## Cs₃Co(NO₂)₆ (Fm-3)
HSE06 results
theoretical band gap: 4.6 eV

## LaNb₃O₉ (Cmcm)
r2SCAN results
density ρ: 5.33 g/cm3
energy above the convex hull of competing phases: 50 meV atom⁻¹
cohesive energy Ec: 6.84 eV per atom

## Y2Ru (Pnma), no spin
r2SCAN results
density ρ: 6.41 g/cm3
cohesive energy Ec: 5.13 eV per atom
total DOS at the Fermi energy: 0.39 per eV per atom

## MoGa₃₁Sb₈As₂₄ (Cm)
r2SCAN+rVV10 results
shear modulus G: 37 GPa
E-modulus: 93 GPa

## Sc₂TiPt₃ (Immm)
PBEsol results
magnetization M: 0.0 μ_B/atom

## Fe₆CoAl (P4/mmm)
r2SCAN results
elongation of the crystal's equilibrium form: 1
equilibrium crystal shape (ECS) flatness: 1.055
area-weighted mean surface energy from the Wulff construction: 2.47 J m-2
formation energy of a 5 nm nanoparticle: 0.088 eV per atom
sphericity (Wulff construction): 0.97

## simonite TlHgAs₃S₆
G0W0 with spin-orbit coupling results
theoretical band gap: 2.5 eV

## FeGaGe (Fddd)
r2SCAN results
magnetization M: 0.6 μ_B/atom

## Sr₃CaMg₈(PO₄)₈ (P-3), (02-21) surface plane
r2SCAN results
surface formation energy: 0.5 J m-2

## Fe₂GeO₄ (Pnma)
r2SCAN+U results
theoretical minimum vertical gap between the valence and conduction bands: 1.59 eV
measured: Fe2GeO4 (spinel, Fd-3m): optical gap = 2.3 eV (single crystal, approximate, optical absorption edge)

## HfRhGe₂ (Pbam)
r2SCAN results
density ρ: 10.94 g/cm3
energy above the convex hull of competing phases: 48 meV atom⁻¹
cohesive energy Ec: 5.54 eV per atom
total DOS at the Fermi energy: 0.53 per eV per atom

## SnGe2O6 (C2/c), (110) surface
r2SCAN results
surface formation energy: 0.9 J m-2